At the HSE06 level, a stack of amorphous HfO2 between W(110) electrodes with 6.2 more O per nm² (interface 1) (remark: one small model of the interface; this method failed its lab check on electron barriers) shows a hole barrier from the Fermi level to the oxide's VBM of 4.11 eV.